Computed values

gaseous Sc(OEt)3, name: triethoxoscandium
functional: ωB97M-V//ωB97X-D3(BJ)
E(cation, optimized) − E(cation, neutral geometry): -0.58 eV
negative-ion energy change on relaxing from the neutral's geometry: -0.12 eV

gaseous VO(OEt)3, name: triethoxooxovanadium
functional: ωB97M-V//ωB97X-D3(BJ)
E(cation, optimized) − E(cation, neutral geometry): -0.52 eV
negative-ion energy change on relaxing from the neutral's geometry: -1.01 eV